Calculated properties

* gas-phase dissociative electron attachment e⁻ + C2HF3 → CHF=CF⁻ + F, parent molecule: trifluoroethylene: PBE0-D3(BJ)//ωB97X-D3(BJ) (remark: not checked against measurements) thermodynamic threshold energy at 0 K 3.59 eV
* polar dissociation of an isolated CClBr molecule to CCl⁺ and Br⁻ by electron impact: B2GP-PLYP-D3(BJ)//ωB97X-D3(BJ) (remark: not checked against measurements) thermodynamic threshold energy at 0 K 8.19 eV
* gas-phase ion-pair formation e⁻ + BMe2(NCO) → BMe2⁺ + NCO⁻ + e⁻: PBE0-D3(BJ)//ωB97X-D3(BJ) (remark: not checked against measurements) thermodynamic threshold energy at 0 K 8.45 eV
* gas-phase dissociative ionization e⁻ + InH2(tBu) → InH(tBu) + H⁺ + 2 e⁻: B2GP-PLYP-D3(BJ)//ωB97X-D3(BJ) (remark: not checked against measurements) thermodynamic threshold energy at 0 K 16.42 eV
* gas-phase dissociative electron attachment e⁻ + Ir(Me-amd)(C2H4)2 → Ir(C2H4)2 + Me-amd⁻, Me-amd: N,N'-dimethylacetamidinato: r2SCAN-D4//ωB97X-D3(BJ) (remark: not checked against measurements) thermodynamic threshold energy at 0 K 1.81 eV
* gas-phase dissociative ionization e⁻ + GaMe2(nPr) → GaMe(nPr)⁺ + CH3 + 2 e⁻: PBE0-D3(BJ)//ωB97X-D3(BJ) (remark: not checked against measurements) thermodynamic threshold energy at 0 K 8.85 eV
* process SiH2(OSiH3)(g) + e⁻ → SiH2(g) + SiH3O⁺(g, rearranged) + 2e⁻: B2GP-PLYP-D3(BJ)//ωB97X-D3(BJ) (remark: not checked against measurements) thermodynamic threshold energy at 0 K 10.72 eV
* gas-phase ion-pair formation e⁻ + HfEtCl3 → HfCl3⁻ + C2H5⁺ + e⁻: B2GP-PLYP-D3(BJ)//ωB97X-D3(BJ) (remark: not checked against measurements) thermodynamic threshold energy at 0 K 9.95 eV
* gas-phase electron-impact dissociative ionization Mg(SH)2 + e⁻ → SH⁺ + Mg(SH) + 2e⁻: B2GP-PLYP-D3(BJ)//ωB97X-D3(BJ) (remark: not checked against measurements) thermodynamic threshold energy at 0 K 13.77 eV
* the gas-phase dissociative electron attachment e⁻ + ClOF → ClO⁻ + F: ωB97M-V//ωB97X-D3(BJ) (remark: not checked against measurements) thermodynamic threshold energy at 0 K -0.66 eV
* loss of O⁻ from ReOF5 on gas-phase electron attachment to leave neutral ReF5: ωB97M-V//ωB97X-D3(BJ) (remark: not checked against measurements; far from the other functionals) thermodynamic threshold energy at 0 K 3.11 eV
* the gas-phase dissociative electron attachment e⁻ + CoHF → CoF + H⁻: ωB97M-V//ωB97X-D3(BJ) (remark: not checked against measurements; a ground state's spin is unsure; spin-contaminated) thermodynamic threshold energy at 0 K 2.11 eV
* gas-phase electron-impact dissociative ionization CF2I + e⁻ → F⁺ + CFI + 2e⁻: ωB97M-V//ωB97X-D3(BJ) (remark: not checked against measurements) thermodynamic threshold energy at 0 K 21.57 eV
* the gas-phase dissociative ionization e⁻ + GeH(OH) → GeH + OH⁺ + 2 e⁻: r2SCAN-D4//ωB97X-D3(BJ) (remark: not checked against measurements) thermodynamic threshold energy at 0 K 17.21 eV
* gas-phase dissociative electron attachment e⁻ + Zn(allyl)Cl → Zn(allyl) + Cl⁻: ωB97M-V//ωB97X-D3(BJ) (remark: not checked against measurements) thermodynamic threshold energy at 0 K 0.99 eV
* the gas-phase dissociative electron attachment e⁻ + NbCl4(NHMe) → NbCl3(NHMe) + Cl⁻: B2GP-PLYP-D3(BJ)//ωB97X-D3(BJ) (remark: not checked against measurements) thermodynamic threshold energy at 0 K -0.36 eV
* gas-phase dissociative ionization e⁻ + CF2=CFCH=CH2 → CH2CHCFCF⁺ (rearranged) + F + 2 e⁻, parent molecule: 1,1,2-trifluoro-1,3-butadiene: CCSD(T)//ωB97X-D3(BJ) thermodynamic threshold energy at 0 K 12.48 eV
* gas-phase electron-impact dissociative ionization MoBr2(CO)3 + e⁻ → CO⁺ + MoBr2(CO)2 + 2e⁻: r2SCAN-D4//ωB97X-D3(BJ) (remark: not checked against measurements; a ground state's spin is unsure) thermodynamic threshold energy at 0 K 14.97 eV
* loss of I⁻ from SiFCl2I on gas-phase electron attachment to leave neutral SiFCl2: ωB97M-V//ωB97X-D3(BJ) (remark: not checked against measurements) thermodynamic threshold energy at 0 K 0.26 eV
* the gas-phase dissociative electron attachment e⁻ + NMe → N + CH3⁻: r2SCAN-D4//ωB97X-D3(BJ) (remark: not checked against measurements) thermodynamic threshold energy at 0 K 3.27 eV
* the gas-phase dissociative electron attachment e⁻ + Nb(NtBu)Cl3 → NbCl3 + NtBu⁻: B2GP-PLYP-D3(BJ)//ωB97X-D3(BJ) (remark: not checked against measurements; the double hybrid and the other functionals disagree) thermodynamic threshold energy at 0 K 5.89 eV
* loss of H⁻ from CuHF on gas-phase electron attachment to leave neutral CuF: ωB97M-V//ωB97X-D3(BJ) (remark: not checked against measurements) thermodynamic threshold energy at 0 K 1.13 eV
* e + Y(SiH3)3 → SiH3 + Y(SiH3)2+ + 2e (dissociative ionization, gas phase): PBE0-D3(BJ)//ωB97X-D3(BJ) (remark: not checked against measurements; a ground state's spin is unsure) thermodynamic threshold energy at 0 K 8.58 eV
* gas-phase ion-pair formation e⁻ + HfCpMe3 → HfCpMe2⁺ + CH3⁻ + e⁻: r2SCAN-D4//ωB97X-D3(BJ) (remark: not checked against measurements) thermodynamic threshold energy at 0 K 9.26 eV